Calculated properties

Formula	Space group	Case	Method	Remark	Result
a-InGaZnO4	-	Zn atom (bonded to 3 O; 3.86 Å from the defect) at an O vacancy holding one H (charge -1; as H on metal; the missing O was bonded to 3 In and 1 Zn; nearest metals Zn at 1.6 Å, In at 1.9 Å, In at 2.4 Å, In at 2.4 Å and Ga at 3.5 Å)	r²SCAN	not checked against measurements; a learned potential made the glass; metals trap two of the electrons, and in HSE06 such forms are almost never as stable as charge +1; without the cell's charged background, about 0.2 eV higher per unit of positive charge; with the core hole its sign may differ	initial-state Zn 1s core-level binding energy shift relative to the Zn average in the defect-free film 0.19 eV; initial-state Zn 1s core-level binding energy shift relative to the same atom in the defect-free structure -0.02 eV
α-cristobalite SiO2(101) with 4.9 single silanols per nm²	-	ordered monolayer of the aminosilane C6H17NSi (O-H* + R-SiMe2(NMe2) → O-SiMe2R* + HNMe2, R = ethyl), 2.45 molecules per nm², 2 per cell	rev-vdW-DF2	this kind of calculation missed its lab check; such changes were mostly too negative	WF shift vs. uncoated substrate (flat-band vacuum-level step) -0.82 eV
step in which adsorbed CH2 and adsorbed O react to give adsorbed CH and adsorbed OH on Ru(10-11)	-	-	rev-vdW-DF2	this method missed its lab check	activation barrier with respect to the separately adsorbed reactants 1.05 eV
gas-phase reaction Si(CH3)3(NHSi(CH3)3) + cyclo[NHSiH2NHSiH2] → Si(CH3)3(NHSiH2NHSiH2NHSi(CH3)3)	-	second reactant: a molecular model of a silazane ring of two Si; surface modeled: silicon nitride	PBE0-D3(BJ)//ωB97X-D3(BJ)	not checked against measurements; a structure keeps a stray imaginary mode	ΔH_rxn at 298 K -111.9 kJ/mol
reaction Cu(acac)2* → Cu(acac)* + acac* on Al-terminated θ-CuAl2(001) precovered with 2.7 C2H5 per nm²	-	1.83 nm² cell, acac: acetylacetonate	RPBE//rev-vdW-DF2	the saddle has no imaginary mode on a rigid slab; the surface itself rearranges	transition-state energy referenced to the vapour-phase reactant -1.12 eV
monoclinic HfO2	P2_1/c, #14	vacancy–Si complex (V_O–Si_Hf), charge +1, spin 1/2, on the O site with 3 Hf at a mean 2.08 Å, about C1 symmetry, nucleus: O with 4 Hf at 2.16 to 2.29 Å, 5.89 Å from the atom with the most spin	HSE06	this charge is never the stable one	PAW-sphere p spin population of the atom 0.007 electrons
amorphous AlN	-	reaction Al-N + H2 → Al-H + H-N of one molecule with one Al-N bond, at one 1.79 Å bond picked for a low product, with the attacked Al bonded to 4 N, and the leaving N to 3 Al at angles of 107° and 136° to the bond	transition-state theory on r²SCAN+rVV10	not checked against measurements; a learned potential made the glass; the search is unsure in glasses with a metal; the attacked bond doesn't fully break; no tunnelling or back reaction	common logarithm of the rate constant in s⁻¹ at T = 400 °C, given a molecule neighboring the bond 9.3; log₁₀ of the pseudo-first-order rate constant per bond in s⁻¹, in equilibrium with gas at 1 bar and 400 °C -7.3; common logarithm of the rate constant in s⁻¹ at T = 900 °C, given a molecule neighboring the bond 10.8; log₁₀ of the pseudo-first-order rate constant per bond in s⁻¹, in equilibrium with gas at 1 bar and 900 °C -1.5
an isolated pair of neutral H and Ne atoms	-	lowest electronic state found, head-on collision, by centre-of-mass energy	scalar-relativistic ωB97M-V	not checked against measurements	r_min at 1 eV 1.439 Å; r_min at 3 eV 1.046 Å; r_min at 10 eV 0.668 Å; r_min at 30 eV 0.473 Å; r_min at 100 eV 0.3111 Å; r_min at 300 eV 0.1886 Å
the reaction Mo(acac)2* + H* → Mo(acac)* + Hacac* on Mo(321)	-	Hacac: acetylacetone (enol), acac: acetylacetonate	optB88-vdW//rev-vdW-DF2	this method puts whole depositions too far uphill	reaction energy relative to isolated adsorbed species, without coadsorbate interactions 0.49 eV
Ti-substituted Rh(110) (one host atom replaced in the top layer)	-	-	rev-vdW-DF2	this method missed its lab check on pure metals	Ti_Rh defect formation energy with chemical potentials from solid Ti and solid Rh -2.47 eV; segregation energy E_seg with respect to the same type of site at a depth of 5.2 Å (negative if this site is favoured) 0.02 eV
oxygen vacancy (V_O) in amorphous indium gallium zinc oxide with In:Ga:Zn = 1:1:4	-	156-atom sample no. 4	HSE06	a learned potential made the glass; not checked against measurements; the RPA puts such levels lower in energy; corrected for the glass's own relaxation	(+2/0) charge transition level below the conduction band minimum, between the most stable site of each charge state -0.04 eV
NH3 adsorbed on bare Si(111), with adatoms and rest atoms (2×2)	-	coverage 0.65 per nm², intact	r²SCAN+rVV10	-	E_def,surf 0.08 eV; deformation energy of the adsorbate 0.01 eV; interaction energy of the deformed adsorbate and surface -0.97 eV; nonlocal dispersion contribution to the adsorption energy -0.09 eV; change in zero-point vibrational energy on adsorption 0.11 eV; highest harmonic wavenumber of the adsorbate 3532 cm⁻¹
a-InGaZnO (In:Ga:Zn = 1:1:2)	-	In atom (bonded to 5 O; 3.06 Å from the defect) at interstitial H (charge +1; as a hydroxyl; nearest metals Ga at 2.3 Å, Zn at 2.4 Å, Zn at 2.5 Å, Zn at 2.6 Å and In at 3.1 Å)	r²SCAN	such values missed their lab check, which had only other elements; a learned potential made the glass	indium-115 quadrupolar coupling C_Q -204 MHz; quadrupolar asymmetry parameter ηQ 0.83